Calculated properties

formula, space group, case, functional, remark, result
Ru, "P63/mmc, No. 194", -, PBEsol + non-self-consistent spin-orbit coupling on rescaled r²SCAN geometries, not checked against measurements, bulk ballistic conductance per area at 300 K (along [10-10]) 1.41 ×10¹⁵ S/m²
Au, "Fm-3m, No. 225", -, r2SCAN, not checked against measurements, bulk ballistic conductance per area at 300 K (along [111]) 0.844 ×10¹⁵ S/m²
Al3Sc, "Pm-3m, No. 221", -, RPBE on rescaled r²SCAN geometries, not checked against measurements, bulk ballistic conductance per area at 300 K (along [111]) 0.535 ×10¹⁵ S/m²
Si2V, "P6222, No. 180", -, PBEsol on rescaled r²SCAN geometries, not checked against measurements, bulk ballistic conductance per area at 300 K (along [10-10]) 0.424 ×10¹⁵ S/m²
NiSi2, "Fm-3m, No. 225", -, r2SCAN, not checked against measurements, bulk ballistic conductance per area at 300 K (along [100]) 0.522 ×10¹⁵ S/m²
Al2Cu, "I4/mcm, No. 140", -, r2SCAN, not checked against measurements, bulk ballistic conductance per area at 300 K (along [001]) 1.11 ×10¹⁵ S/m²
MoSi2, "I4/mmm, No. 139", -, RPBE on rescaled r²SCAN geometries, not checked against measurements, bulk ballistic conductance per area at 300 K (along [001]) 0.130 ×10¹⁵ S/m²
AlRh, "Pm-3m, No. 221", -, RPBE on rescaled r²SCAN geometries, not checked against measurements, bulk ballistic conductance per area at 300 K (along [001]) 0.479 ×10¹⁵ S/m²
NiSi, "Pnma, No. 62", -, r2SCAN, not checked against measurements, bulk ballistic conductance per area at 300 K (along [001]) 0.502 ×10¹⁵ S/m²
Si2Ti, "Fddd, No. 70", "a shortest, b intermediate, c longest", RPBE on rescaled r²SCAN geometries, not checked against measurements, bulk ballistic conductance per area at 300 K (along [100]) 0.661 ×10¹⁵ S/m²
NZr, "Fm-3m, No. 225", -, r2SCAN, not checked against measurements, bulk ballistic conductance per area at 300 K (along [10-1]) 1.13 ×10¹⁵ S/m²
Mo3Si, Pm-3n, -, PBEsol + non-self-consistent spin-orbit coupling on rescaled r²SCAN geometries, not checked against measurements, bulk ballistic conductance per area at 300 K (along [100]) 0.805 ×10¹⁵ S/m²